When ZnEt2 adsorbed on Ru(0001), with a quarter layer of O in hcp hollows (2×2) (coverage 0.57 per nm², intact) is calculated with r2SCAN+rVV10 (remark: at best metastable, as a reacted form is lower in r2SCAN+rVV10), the shortest bond from adsorbate Zn to surface Ru is 2.95 Å, the shortest bond from adsorbate H to surface Ru is 1.93 Å, the largest change in C-H bond length on adsorption is 0.044 Å, the largest change in Zn-C bond length on adsorption is 0.039 Å and the largest change in C-C bond length on adsorption is -0.015 Å.